Computed values

With rev-vdW-DF2, we obtain for CH3N(CH3)CH2C(CH3)O on the Al-terminated (001) surface of θ-phase CuAl2 (remark: this method missed its lab check on binding energies) a harmonic Gibbs free energy of adsorption at 10 Pa and 200 °C of -1.29 eV, a harmonic Gibbs free energy of adsorption at 10 Pa and 300 °C of -0.96 eV and a harmonic Gibbs free energy of adsorption at 10 Pa and 400 °C of -0.63 eV.
With scalar-relativistic CCSD(T), we obtain for an isolated Ne⁰–Ta⁰ atom pair (lowest electronic state found, relative to the separate atoms) (remark: not checked against measurements; lacks spin-orbit coupling, which matters here) an interatomic potential at 1.4 Å of 13.62 eV, an interatomic potential at 1.5 Å of 8.786 eV, an interatomic potential at 1.6 Å of 5.746 eV, an interatomic potential at 1.8 Å of 2.522 eV, an interatomic potential at 2 Å of 1.171 eV and an interatomic potential at 2.2 Å of 0.628 eV.
Calculations on Hf(NH2)Cl3* dissociation into HfCl3* and NH2* on the Hf/N-terminated HfN(100) surface with RPBE//rev-vdW-DF2 (remark: the program warned about an electronic state) yield a reaction barrier measured from the adsorbed reactant of 1.56 eV.
With PW6B95-D3(BJ)//ωB97X-D3(BJ), we obtain for the gas-phase reaction HfCpCl3 + Si(CH3)(OSiH3)3 → Hf(CH3)CpCl2 + SiCl(OSiH3)3 (second reactant: a molecular model of a methyl; surface modeled: a low-k organosilicate) (remark: not checked against measurements; another of the model's groups binds in the highest saddle, which may lie too low) an enthalpy barrier at 298 K with respect to the free reactants on the singlet potential energy surface of 137.0 kJ/mol.
Calculations on gaseous SiH3(hmds) (hmds: bis(trimethylsilyl)amido) with PBE0-D3(BJ) yield a r(Si-H) between the central atom and the ligand of 1.489 Å, a r(Si-N) between the central atom and the ligand of 1.730 Å, an IAO atomic charge at the Si centre of 0.78 e and a net Bader charge on the Si center of 2.83 e.
With ωB97X-D3(BJ), we obtain for the gas-phase oxidative-addition TS for PtCl2(CO) + H2 → PtH2Cl2(CO) (singlet path, step 2 of 2) a length of the hydrogen–hydrogen bond that breaks during the reaction of 1.42 Å, a MBO of the breaking H–H bond of 0.17, a Pt–H distance for the shorter bond formed in the reaction of 1.53 Å, a bond order from Mayer analysis of the shorter Pt–H bond formed on going from reactants to products of 0.82, an internuclear distance R(Pt–H) for the longer bond formed on going from reactants to products of 1.56 Å and a Mayer BO of the longer Pt-H bond created by the reaction of 0.74.
Calculations on In2/MoS2 monolayer, freestanding, with 1 in 16 top S atoms vacant (lowest form found, unreacted with the surface) with HSE06+D3(BJ)//r2SCAN+rVV10 (remark: the same calculation in r2SCAN+rVV10 missed its lab check; the program warned about an electronic state; the flat form isn't level) yield a mean adsorption energy per atom relative to free atoms (positive = exothermic) of 2.82 eV.
With ωB97X-D3(BJ), we obtain for gaseous Mo(CO)3(CNMe) (name: tricarbonyl(methyl isocyanide)molybdenum) a zero-point vibrational energy (ZPVE) of 1.989 eV.
Calculations on the aqueous conversion of [Ti(C2H3O2)(OH)3(H2O)] (distorted octahedral, singlet, ligand bound by 2 carboxyl O) to [Ti(C2H3O2)(OH)3] (trigonal bipyramidal, singlet, ligand bound by 2 carboxyl O) (balanced by liquid water; ligand, in any protonation state: acetate) with ωB97M-V/SMD//B3LYP-D4 with no outer waters (remark: not checked against measurements) yield a standard Gibbs free energy change at 25 °C of 5.8 kJ/mol.
Calculations on ZrO2:Sr (Pca2₁, 6.25% cation-site substitution, 3.12% of O sites vacant for charge balance) ((001) film at -2% biaxial strain, one quasi-random Zr30Sr2O62 cell, single domain, axis 1 the long one and 3 along the polarization as counted from fluorite) with DFT (r2SCAN) (remark: not checked against measurements) yield a stiffness matrix element C11 of 380 GPa, a stiffness matrix element C22 of 331 GPa, a stiffness matrix element C33 of 367 GPa, a stiffness matrix element C23 of 129 GPa, a stiffness matrix element C13 of 125 GPa and a stiffness matrix element C12 of 168 GPa.
With r2SCAN+rVV10//rev-vdW-DF2, we obtain for the reaction cod* → cyclo[CH2CH2CHCHCH2CHCHCH]* + H* on Cu(111) (cod: 1,5-cyclooctadiene) (remark: not checked against measurements) an energy of reaction with all species adsorbed separately of 0.20 eV.
With PW6B95-D3(BJ)//ωB97X-D3(BJ), we obtain for the gas-phase ligand exchange Si(CH3)3(N(CH3)2) + Si2H6 → SiH(CH3)3 + CH3N(CH3)SiH2SiH3 (remark: not checked against measurements) a molar reaction enthalpy ΔrH at T = 298 K of 13.9 kJ/mol.
Calculations on an isolated pair of neutral Ru and Lu atoms (lowest electronic state found, relative to the separate atoms) with scalar-relativistic PBE0 (remark: not checked against measurements) yield an interatomic potential at 0.8 Å of 595.8 eV, an interatomic potential at 0.9 Å of 347.5 eV, an interatomic potential at 1 Å of 204.7 eV, an interatomic potential at 1.1 Å of 121.6 eV, an interatomic potential at 1.2 Å of 72.06 eV and an interatomic potential at 1.3 Å of 41.93 eV.
Calculations on Zn_Sn in free-standing puckered monolayer SnSe with r2SCAN+rVV10 (remark: a lower bound, as the guest's own compounds aren't counted; not checked against measurements) yield a neutral-state formation energy at Sn-rich chemical potentials, with hexagonal close-packed zinc as the Zn source of -0.14 eV and a neutral-state formation energy at Se-rich chemical potentials, with hexagonal close-packed zinc as the Zn source of -0.79 eV.
With B2GP-PLYP-D3(BJ)//ωB97X-D3(BJ), we obtain for gaseous InFI2 (name: fluorodiiodoindium) (remark: not checked against measurements) a vertical ionization potential of 9.99 eV, a first adiabatic ionization energy of 9.70 eV and an adiabatic electron affinity (AEA) of 2.38 eV.
With DD-PBE0 on HSE06 geometries, we obtain for the vacancy–P complex (VSi–PGe) in zinc-blende SiGe (an ordered alloy, charge 0, spin 1/2, about Cs symmetry, nucleus: Ge with 3 Si at 2.40 Å, with the most spin) a spin-up minus spin-down electron count in the atom's Voronoi cell of 0.380 electrons.
With transition-state theory on rev-vdW-DF2//r2SCAN+rVV10 (no better than guessing on published processes), we obtain for the initial uptake of tricarbonyl(cycloheptatriene)molybdenum after the inhibitor acetylacetone (enol) (100 Pa; a layer with a one-molecule gap in each cell wherever it stays) on bare Mo(110) vs. a-SiO2 (4.1 OH/nm²) (precursor at 10 Pa) (remark: this method missed its lab check on sticking probabilities; first steps on ideal surfaces, not a film's selectivity; one patch of a glass that a learned potential made; the limits are for a further step that takes 1 s or no time; the slab has a lower form; this approach missed its lab check on selectivity; uptake on Mo(110) is rough; uptake on SiO2 may be too low) a lower bound on the uptake rate on Mo(110) relative to that on SiO2 at 150 °C, as log10 of -5.4, a lower bound on the uptake rate on Mo(110) relative to that on SiO2 at 250 °C, as log10 of -7.4, a lower bound on the uptake rate on Mo(110) relative to that on SiO2 at 350 °C, as log10 of -8.6, an upper limit of the common logarithm of the uptake rate on Mo(110) divided by that on SiO2, 150 °C of 7.6, an upper limit of the common logarithm of the uptake rate on Mo(110) divided by that on SiO2, 250 °C of 9.3 and an upper limit of the common logarithm of the uptake rate on Mo(110) divided by that on SiO2, 350 °C of 9.7.
With PW6B95-D3(BJ)//ωB97X-D3(BJ), we obtain for an intermediate of the gas-phase ligand exchange Nb((CH3)3CN)(N(CH3)2)3 + AlH3 → NbH((CH3)3CN)(N(CH3)2)2 + AlH2(N(CH3)2) (singlet, with both the old and the new bonds) (remark: not checked against measurements) an enthalpy change from the free reactants at 298 K of -165.9 kJ/mol.
With DFT (r2SCAN), we obtain for polar orthorhombic (Pca21) HfO2 with Gd on 6.25% of the cation sites and compensating vacancies on 1.56% of the O sites ((001) film at 0% biaxial strain, one quasi-random Hf30Gd2O63 cell, single domain, axis 1 the long one and 3 along the polarization as counted from fluorite) (remark: not checked against measurements) a stiffness matrix element C11 of 361 GPa, a stiffness matrix element C22 of 391 GPa, a stiffness matrix element C33 of 390 GPa, a stiffness matrix element C23 of 128 GPa, a stiffness matrix element C13 of 109 GPa and a stiffness matrix element C12 of 141 GPa.
With RPBE, we obtain for interstitial O in RuSi (Pm-3m) (remark: not checked against measurements) a formation energy relative to the most stable O site in the extreme Ru-rich limit, where a native defect has zero formation energy of 1.19 eV, a formation energy relative to the most stable O site in the extreme Si-rich limit, where a native defect has zero formation energy of 2.43 eV and a formation energy relative to the most stable O site, at the midpoint of the chemical potential range of 1.81 eV.
Calculations on the gas-phase reaction Zr(NMe2)4 + H2O → Zr(NMe2)3(OH) + HNMe2 with transition-state theory on ωB97M-V//PBE0-D3(BJ) (remark: not checked against measurements; the reactants first form a complex; the barrier from the reactants' complex may be much higher) yield a log10 k_eff (s⁻¹) per molecule at 100 Pa co-reactant pressure and 200 °C of 5.0, a log10 k_eff (s⁻¹) per molecule at 100 Pa co-reactant pressure and 300 °C of 4.5 and a log10 k_eff (s⁻¹) per molecule at 100 Pa co-reactant pressure and 400 °C of 4.2.
With ωB97M-V//ωB97X-D3(BJ), we obtain for the gas-phase dissociation IrCp(chd) → IrCp + chd (chd: 1,3-cyclohexadiene) (remark: not checked against measurements) a bond dissociation energy at 0 K of 4.75 eV.
With HSE06 on r2SCAN geometries, we obtain for a Zn atom (bonded to 5 O; 3.22 Å from the defect) at an O vacancy holding two H (charge +2; as one H on metal and a hydroxyl; the missing O was bonded to 2 In and 2 Zn; nearest metals Zn at 1.8 Å, In at 2.1 Å, In at 2.4 Å, Zn at 3.0 Å and Ga at 3.4 Å) in amorphous InGaZnO_x (In/Ga/Zn molar ratio 1/1/2) (remark: such values missed their lab check; a learned potential made the glass) a ⁶⁷Zn NQCC (C_Q) of -27.5 MHz.
Calculations on the reactant complex of the gas-phase reaction MoO2Br2 + Si(NH2)4 → MoO2(NHSi(NH2)3)Br + HBr (singlet; second reactant: a molecular model of an amino group; surface modeled: silicon nitride) with PBE0-D3(BJ)//ωB97X-D3(BJ) (remark: not checked against measurements) yield an enthalpy change from the free reactants at 298 K of -104.4 kJ/mol.